Crystal	Space group	System	Theory	Remark	Result
BaPd2SrZn2	P-3m1, No. 164	Sr_Ba× center, 24-atom cell, from the pure elements	hybrid DFT (HSE06)	doubtful: it includes the strain energy of another functional's geometry	formation enthalpy -0.05 eV
N3WY	R3c, No. 161	W_Y× center, 40-atom cell, from the pure elements	MACE-MPA-0 (machine-learned potential)	-	formation enthalpy 3.55 eV
Cd4ZnSe3STe	C2	-	DFT (r2SCAN)	-	energy relative to the composition-weighted average of Cd4ZnS4Te and Cd4ZnSe4Te in their Imm2 forms 1.866 meV per atom
Br6KNa2Sc	R3, No. 146	V_Na× center (site 2 of 2), 40-atom cell, from the pure elements	PET-OMat-S+D3(BJ) (machine-learned potential)	-	formation enthalpy 3.15 eV
(110) Mg8NiPt2 surface	C2/m, No. 12	4.3 Å film	DFT (PBEsol)	-	E_surf 1.03 J m⁻²
TaRh2	Cmcm	(010) surface, 11.9 Å film	vdW-DF2	doubtful: it includes the strain energy of another functional's geometry	E_surf 1.96 J m⁻²
NaLiSeO4	I-4	(100) surface, 7.9 Å film	DFT (PBEsol)	-	E_surf 0.31 J m⁻²
(110) Hf2Nb2Zn surface	I4/mmm, No. 139	4.7 Å film	DFT (r2SCAN)	-	work function Φ 4.41 eV
Ti3Co3Pt2Al2	C2/m	-	GAM	-	DOS within ~0.4 eV of EF 0.860 states/eV per atom; spin polarization around the Fermi energy 8.01 %; maximum atom-resolved spin moment 1.473 Bohr magnetons
Cl4Os	Cmmm, No. 65	V_Cl× center (2-fold site), 30-atom cell, Os-rich	r2SCAN+D3(BJ)-ATM	-	formation enthalpy 2.29 eV
MoRuTaTi	F-43m, No. 216	Hf_Ta center, 1 in 8	DFT (PBEsol)	-	substitution energy E_sub 0.22 eV
Zr5Se4	I4/m	(001) surface, 3.6 Å film	hybrid DFT (HSE06)	-	calculated smallest direct gap 0.351 eV
(010) F2MnO surface	P2_1/c, No. 14	7.4 Å film	DFT (PBEsol)	-	calculated electronic band gap 0.00 eV
C5Nb4V	C2/m, No. 12	-	hybrid DFT (HSE06)	-	DOS within ~0.2 eV of EF 0.301 states/eV per atom
ordered K0.5Na0.5C	Pnma, No. 62	Cs_K center, 1 in 8	PET-OMat-S (machine-learned potential)	-	substitution energy E_sub 0.35 eV
As2LaMg2	P-3m1, No. 164	-	PET-MAD-S 1.6 (machine-learned potential)	-	volume per atom 24.2 A^3/atom
CdI4Pb	C2/m, No. 12	two-dimensional crystal, 2 layers	rVV10	-	calculated electronic band gap 1.90 eV
CoLa6Rh	R-3, No. 148	-	r2SCAN+rVV10	-	DOS within ~0.4 eV of EF 1.098 states/eV per atom
Al4Cu7Ga	P-1, No. 2	Ga_Al× center (next to 4 Al and 8 Cu), 24-atom cell, from the pure elements	OFR2	doubtful: it includes the strain energy of another functional's geometry	formation enthalpy 0.30 eV
(11-20) MoTa3W2 surface	P3m1, No. 156	9.1 Å film	DFT (PBEsol)	-	work function Φ 4.79 eV
Al5CuNi4	P4/mmm, No. 123	-	HSE12	-	DOS within ~0.2 eV of EF 0.249 states/eV per atom
Ge5PbSe6	P-62m, No. 189	-	HSE12s	-	DOS within ~0.4 eV of EF 0.094 states/eV per atom
HfSe6Sn2	-	Sc_Hf center in a sheet, 1 in 4	GAM	-	work function Φ 6.14 eV
ordered Mg0.25Zn0.75Cu	P4/mmm, No. 123	V_Cu× center, 32-atom cell, from the pure elements	DFT (r2SCAN)	-	formation enthalpy 0.40 eV